First-principles data

Compound; Space group; Case; Functional; Result
O6ScSn2Ta; Fm-3m, no. 225; at 5 GPa; LAK; directionally averaged hole effective mass (harmonic mean) 0.439 m₀
ordered AlP0.25As0.75; Pmm2, no. 25; +1.5% isotropic strain within the (001) plane; DFT (PBEsol); "directionally averaged hole effective mass (harmonic mean) 0.247 m₀; total energy per atom referenced to zero strain 3.359 meV/atom; average in-plane normal stress (+ tensile, − compressive) 1.595 GPa"